DFT results

Crystal & Space group & Case & Functional & Remark & Result \\
\hline
wurtzite zinc(II) oxide & - & C$_\text{Zn}$, defect charge +2, C in a relaxed off-site position, scattering by free carriers excluded, 1e20 defects per cm³ & PBEsol (partly with r2SCAN force constants) + T-matrix and Boltzmann transport & the same calculation in r2SCAN missed its lab check on dopants that give free carriers; rough, as an atom is too loosely held to be harmonic & avg. phonon-defect scattering rate (ΔM only, f = 1.5 THz) 0.53 ns⁻¹; avg. phonon-defect scattering rate (ΔM only, f = 2 THz) 1.6 ns⁻¹; avg. phonon-defect scattering rate (ΔM only, f = 3 THz) 13 ns⁻¹; avg. phonon-defect scattering rate (ΔM only, f = 4 THz) 34 ns⁻¹ \\
gallium(III) antimonide-I & - & P$_\text{Ga}$, charge q = 0, n$_{def}$ = 1×10²⁰ cm⁻³ & HSE06 (partly with r2SCAN force constants) + T-matrix and Boltzmann transport & the same calculation in r2SCAN missed its lab check; rough, as its electronic state depends on the k-points; the force constants are rough & avg. phonon-defect scattering rate (ΔM only, f = 0.5 THz) 0.0050 ns⁻¹; avg. phonon-defect scattering rate (ΔM only, f = 1 THz) 0.10 ns⁻¹; avg. phonon-defect scattering rate (ΔM only, f = 1.5 THz) 1.3 ns⁻¹; avg. phonon-defect scattering rate (ΔM only, f = 2 THz) 7.4 ns⁻¹; avg. phonon-defect scattering rate (ΔM only, f = 3 THz) 4.5 ns⁻¹ \\
α-gallium(III) nitride & - & Cd$_\text{Ga}$, 1×10²⁰ cm⁻³ of defects in the -1 charge state, neglecting phonon-carrier scattering & HSE06 (partly with r2SCAN force constants) + T-matrix and Boltzmann transport & the same calculation in r2SCAN missed its lab check on dopants that give free carriers & avg. phonon-defect scattering rate (ΔM only, f = 1 THz) 0.017 ns⁻¹; avg. phonon-defect scattering rate (ΔM only, f = 1.5 THz) 0.096 ns⁻¹; avg. phonon-defect scattering rate (ΔM only, f = 2 THz) 0.35 ns⁻¹; avg. phonon-defect scattering rate (ΔM only, f = 3 THz) 3.1 ns⁻¹; avg. phonon-defect scattering rate (ΔM only, f = 4 THz) 26 ns⁻¹; avg. phonon-defect scattering rate (ΔM only, f = 6 THz) 19 ns⁻¹ \\
IGZO & R3m & Sc$_\text{Zn}$, ordered approximant, net defect charge +1 e, 1×10²⁶ defects/m³, e-ph scattering omitted & r2SCAN + T-matrix and Boltzmann transport & this method missed its lab check on dopants that give free carriers; the real, disordered material conducts heat much less well & avg. phonon-defect scattering rate (ΔM only, f = 0.5 THz) 0.00050 ns⁻¹; avg. phonon-defect scattering rate (ΔM only, f = 1 THz) 0.0084 ns⁻¹; avg. phonon-defect scattering rate (ΔM only, f = 1.5 THz) 0.046 ns⁻¹; avg. phonon-defect scattering rate (ΔM only, f = 2 THz) 0.18 ns⁻¹; avg. phonon-defect scattering rate (ΔM only, f = 3 THz) 2.4 ns⁻¹; avg. phonon-defect scattering rate (ΔM only, f = 4 THz) 7.6 ns⁻¹ \\